{"compound": "As₅Pt₄Se₂Si", "space_group": "P2₁", "method": "r2SCAN", "calculated E_gap [eV]": 0.00}
{"compound": "PtRb₆Te₂", "space_group": "Immm", "method": "r2SCAN+rVV10", "calculated E_gap [eV]": 1.97}